LAK on r2SCAN geometries run on low-density a-InGaZnO4 (ρ = 4.75 g/cm³), Ga atom (bonded to 4 O; 2.45 Å from the defect) at interstitial H (charge +1; as a hydroxyl; nearest metals Ga at 2.4 Å, In at 2.7 Å, Ga at 3.3 Å, Zn at 3.5 Å and Ga at 3.7 Å) (remark: such values missed their lab check; a learned potential made the glass) finished: ⁷¹Ga C_Q = 10.8 MHz